Calculated properties

CdAl4O7 (space group C2/c) / DFT (r2SCAN) / calculated band gap 3.81 eV
AuLi4 (space group I4/mmm, no. 139) / r²SCAN+SOC / calculated band gap 0.00 eV
ordered W0.5Mo0.5Pt (space group Cmmm, no. 65) / hybrid DFT (HSE06) / calculated band gap 0.00 eV
hcp Ag (space group P63/mmc) / HSE12s / calculated band gap 0.00 eV [observed: Ag (phase not stated): band gap = 0 eV (a metal, no gap)]
Mo2CrS2Se4 (space group P3m1), -3% biaxial strain in the (0001) plane / HSEsol (remark: not the ground state; doubtful) / calculated band gap 0.17 eV
CF5NS2 (space group P-1, no. 2), under 3 GPa pressure / HSE06+D3(BJ) / calculated band gap 4.49 eV
Ta2O5 (space group Cmmm, no. 65) / HISS / calculated band gap 4.48 eV [observed: Ta2O5 (phase not stated): band gap = 3.9 eV]
ordered AlP0.5As0.5 (space group P-4m2, no. 115), under 4 GPa pressure / hybrid DFT (HSE06) / calculated band gap 1.84 eV